formula, symmetry, system, method, remark, result
SrAs, P-6m2, "(11-20)-oriented surface, 12.0 Å thick layer", optB88-vdW, -, work function 2.99 eV
LiSn3BiTe5, R3m, "(11-20) surface, 8.8 Å film", HSE06, -, theoretical smallest direct gap 1.138 eV
La₂RuIr₃, P6₃/mmc, "(10-10)-oriented surface, 4.7 Å thick layer", PBEsol, -, density of states within about 0.2 eV of the Fermi level 1.208 states/eV per atom
ordered LaPd₂In₀.₅Al₁.₅, C222, "neutral aluminum antisite on the lanthanum site, 30-site supercell, all Δμ = 0 relative to the elemental phases", r2SCAN+SOC, doubtful: it includes the strain energy of another functional's geometry, formation energy 2.93 eV
Zr2Ru3NiSiGe2, Pm, -, PBEsol, -, bulk modulus 194 GPa
ordered Hf₀.₅Zr₀.₅Ge, Pmc2₁, "(010)-oriented surface, 5.3 Å thick layer", r2SCAN, -, mean distance to the nearest neighbour 2.648 Å; distance between the film's outermost nuclei 4.551 Å; shortest distance between two atoms 2.568 Å
Cs₂GeI₄, I4/mmm, "(100)-oriented surface, 8.7 Å thick layer", HSEsol, -, theoretical smallest direct gap 1.496 eV
Ca₆NiAs₂, P-62m, -, r2SCAN+rVV10, -, density of states within about 0.4 eV of the Fermi level 0.494 states/eV per atom
ordered Ba₀.₅Sr₀.₅Mg₂, F-43m, "neutral magnesium vacancy, 24-atom simulation cell", SCAN+rVV10, -, density of states within about 0.4 eV of the Fermi level 0.797 states/eV per atom
Sr₂MgPoO₆, C2/m, -, CAM-B3LYP, -, theoretical gap between filled and empty levels 5.886 eV
K₂AgCoH₆, P-3m1, "neutral cobalt self-interstitial, 30-atom simulation cell", PBEsol, -, net spin moment of the cell 1 μB; largest spin moment on one atom 0.964 μB
BaMn₂C₂, I4/mmm, "(100)-oriented surface, 8.9 Å thick layer", optPBE-vdW, -, net magnetic moment 0.39 μB/atom
Ca₂RuGa₃, P6₃/mmc, "(10-10)-oriented surface, 14.2 Å thick layer", HSE06, doubtful: it includes the strain energy of another functional's geometry, surface energy 0.84 J/m2
Pb₆SeTe₅, Pmmm, -, r2SCAN, -, lattice constant a 4.576 Å; lattice constant b 6.485 Å; lattice constant c 13.74 Å
Co₃Ga₂, P4/mmm, -, PBEsol, -, density of states within about 0.2 eV of the Fermi level 0.736 states/eV per atom; spin polarisation near the Fermi level -27.61 %; shear modulus (Hill average) 78.76 GPa; Young's modulus (Hill average) 209.2 GPa; elastic constant C11 261.8 GPa; elastic constant C12 163.2 GPa
Au₂AgTe₄, C2/c, "neutral silver vacancy, 28-atom simulation cell", PBEsol, -, density of states within about 0.4 eV of the Fermi level 0.452 states/eV per atom
Y₃Co, Pnma, -, r2SCAN, -, density of states within about 0.4 eV of the Fermi level 1.070 states/eV per atom
Ba₂ZnO₃, C2/c, "zinc-site gold, 1-in-4 replacement", BEEF-vdW, doubtful: it includes the strain energy of another functional's geometry, substitution energy 3.44 eV
KAsF₆, C2/m, "(010)-oriented surface, 3.8 Å thick layer", HISS, -, theoretical smallest direct gap 9.846 eV
Sc₅SnTe₅, C2/m, "(100)-oriented surface, 18.4 Å thick layer", HSE06, -, theoretical band gap 0.00 eV
Sc₂CoAl₄Ge₂, I4/mmm, -, PBEsol, -, volume 16.6 Å³/atom
V₅Al₃, I-4m2, "(100)-oriented surface, 7.4 Å thick layer", PBEsol, -, work function 4.56 eV
WMo₂Al, P4₂/mmc, "tungsten-site rhenium, 1-in-8 replacement", PBEsol, -, substitution energy -0.17 eV
NbWS₃Se, P2₁/m, -, MS1, -, density of states within about 0.4 eV of the Fermi level 0.422 states/eV per atom